Computed values

Crystal  System  Functional  Remark  Result
SiH2 on Ru(10-11)  -  rev-vdW-DF2  some starts fell apart, so it may be short-lived  net Bader charge on the adsorbate 0.28 e; work function change on adsorption (one adsorbate per 0.93 nm²) -0.18 eV; highest harmonic wavenumber of the adsorbate 2121 cm-1
SiH3(NMe2) adsorbed on amorphous InGaZnO4 with 6.9 OH per nm²  coverage 0.86 per nm², intact  r2SCAN+rVV10  partly dissociated, with a bond stretched by over 18%; one small patch, and a learned potential made the glass; the surface is metastable, as it has a lower form  net Bader charge on the adsorbate 0.23 e; vacuum level shift on adsorption -0.17 eV